Task: estimate the HSE06 on r2SCAN geometries result for an O atom (neighbours Ga at 1.87 Å (which has 4 O), Ga at 2.04 Å (4 O), In at 2.16 Å (4 O); 1.81 Å from the defect) at an O vacancy (charge +2; the missing O was bonded to 3 In and 1 Ga; nearest metals Ga at 2.1 Å, In at 2.3 Å, In at 2.6 Å, In at 2.6 Å and Ga at 3.3 Å) in InGaZnO<sub>4</sub> in a low-density amorphous state at 5.53 g/cm³ (remark: such values missed their lab check; a learned potential made the glass; includes a lasting rearrangement of the glass).
Answer: quadrupole coupling C_Q of ¹⁷O 6.54 MHz and field-gradient asymmetry η 0.41